Calculated properties

* CsCu₂BiCl₆ (#148), -2% uniaxial strain along [0001]: SevenNet-0 (machine-learned potential) E(ε) − E(0) 0.216 meV/atom, axial stress under uniaxial loading (tensile positive) -0.092 GPa
* TiGeO₄ (#65): hybrid DFT (HSE06) calculated band gap 2.87 eV
* Al3PAs2 (I-4m2), -0.8% biaxial strain in the (110) plane: PBEsol0 calculated band gap 2.70 eV
* Cu3In2 (P-3m1), on the lattice of Ag3In2: DFT (PBEsol) c-axis resistivity–mean free path product 16.05 10⁻¹⁶ Ω m²
* Y₆TeO₁₂ (#148): DFT (PBEsol) cell parameter a 9.733 Å, unit-cell parameter c 9.292 Å, density 5.574 g/cm^3, nearest-neighbor distance averaged over all atoms 2.098 Å
* LiScS₂ (#164): r2SCAN0 calculated minimum direct band gap 4.491 eV
* Ga₄TeSe₃ (#6): rVV10 average distance d_avg from Se to the 3 nearest atoms 2.534 Å, average distance d_avg from Te to the 3 nearest atoms 2.673 Å
* HfCu4Au (F-43m): BLYP enthalpy of formation -0.23 eV atom⁻¹
* Ca4GeTe5 (I4/mmm): PET-OMAD-S (machine-learned potential) volume per atom 30.2 A^3/atom
* ZrSn₂S₂Se₄ (#156), -1.2% uniaxial strain along [0001]: MACE-MPA-0+D3(BJ) (machine-learned potential) volume per atom 24.1 A^3/atom
* BaPtAl₂ (#166): DFT (PBEsol) N(E) within ~0.2 eV of EF 0.750 states/eV per atom, Fermi velocity averaged over the Fermi surface 4.424 10⁵ m/s, arithmetic mean of the Voigt and Reuss shear moduli 34.28 GPa, VRH Young's modulus 86.95 GPa, stiffness matrix element C11 158.7 GPa, stiffness matrix element C12 47.56 GPa
* Ti₄Al₃ (#191), +4.5% shear strain between [1-100] and [0001]: DFT (r2SCAN) lowest zone-center optical phonon frequency (negative if imaginary) 162.3 cm⁻¹
* TaNb3Se2 (P4mm), +1.5% biaxial strain in the (001) plane: vdW-DF3-opt2 N(E) within ~0.2 eV of EF 0.579 states/eV per atom, E(ε) − E(0) 8.338 meV/atom, average in-plane stress (tensile positive) 4.856 GPa
* Ru₃Rh (#194): DFT (PBEsol) N(E) within ~0.2 eV of EF 0.865 states/eV per atom
* TiZn₅ (#65), on the lattice of HfZn5: hybrid DFT (HSE06) lowest zone-center optical phonon frequency (negative if imaginary) 94.32 cm⁻¹
* TiRhCuGa (F-43m), +1.2% biaxial strain in the (111) plane: hybrid DFT (HSE06) lowest zone-center optical phonon frequency (negative if imaginary) 91.47 cm⁻¹